Computed values

formula & space group & method & remark & bulk elastic modulus [GPa] \\
\hline
Sn5GeSi3C3 & Cm & DFT-PBEsol & doubtful: it relaxed to a cell whose proportions differ from the given one's by over 8% & 84 \\
PtSeO4 & I-4 & DFT-PBEsol & - & 53 \\
tetragonal Hf$_3$PtCu$_2$ & P4/mmm & DFT-PBEsol & - & 158 \\
rhombohedral PdAlO$_2$ & R$\bar{3}$m & DFT-PBEsol & - & 204 \\
orthorhombic Ca$_2$AgMg & Amm2 & SevenNet-l3i5 (machine-learned potential) & - & 29 \\
InAl5P6 & C222 & DFT-PBEsol & - & 83 \\
hexagonal CaPtGe & P6$_3$/mmc & MACE-MPA-0 (machine-learned potential) & - & 65 \\
Pb7SnS8 & P4/mmm & PET-OMat-S (machine-learned potential) & - & 51 \\
tetragonal Mg$_2$Sc$_2$N$_2$SO & I4/mmm & DFT-PBEsol & - & 152 \\
half-Heusler NbIrSn & - & PET-OMAD-S (machine-learned potential) & - & 180 \\
tetragonal Sc$_2$Pt$_2$Ni$_2$ZnIn & P$\bar{4}$m2 & DFT-HSE06 & - & 142 \\
monoclinic TiMnAu$_4$ & C2/m & DFT-HSE06 & - & 141 \\
Cu2CdSiSe2Te2 & Fmm2 & DFT (LDA) & - & 68 \\
Li2HfWO6 & R-3 & PET-OMAD-S (machine-learned potential) & - & 137 \\
trigonal BaZrSb$_2$O$_8$ & P$\bar{3}$m1 & DFT-PBEsol & - & 59 \\
rhombohedral TaNb$_2$B$_6$ & R$\bar{3}$m & DFT-PBEsol & - & 308 \\
tetragonal ZrAuCu & I4mm & DFT-PBEsol & - & 155 \\
cubic MgY$_2$Al & Fm$\bar{3}$m & DFT (LDA) & - & 62 \\
hexagonal TiRhPt & P6$_3$/mmc & DFT-HSE06 & - & 241 \\
Na2HOCl & P21/m & SevenNet-0 (machine-learned potential) & - & 24 \\
orthorhombic TiTaNi & Fmmm & EAM (force field) & - & 148 \\
tetragonal Rh$_8$PdPt & P4/m & MACE-MPA-0 (machine-learned potential) & - & 261 \\
rhombohedral BaSrNBr & R3m & PET-OMAD-S (machine-learned potential) & - & 42 \\
monoclinic Sr$_2$Ag$_3$In & Cm & DFT-PBEsol & - & 48 \\
tetragonal ordered Cs$_2$Se$_{0.5}$Te$_{0.5}$ & P4/mmm & DFT-PBEsol & - & 12 \\
Sc2YAlO6 & R-3 & PET-OMAD-S (machine-learned potential) & - & 153 \\
monoclinic Be$_2$Cd$_3$SeS$_4$ & Cm & PET-MAD-S 1.6 (machine-learned potential) & - & 67 \\
orthorhombic Cd$_2$Mg$_3$S$_3$Se$_2$ & Imm2 & DFT-PBEsol & - & 55 \\
rhombohedral Sc$_2$SnSe & R$\bar{3}$m & DFT-r2SCAN & doubtful: it relaxed to a cell whose proportions differ from the given one's by over 8% & 70 \\
PtSe2I6 & P-1 & rev-vdW-DF2 & - & 14 \\
tetragonal LaRh$_2$Pd$_4$ & I4/mmm & DFT-HSE06 & - & 156 \\
ZrRh2Au & P4/mmm & PET-OMat-S (machine-learned potential) & - & 186 \\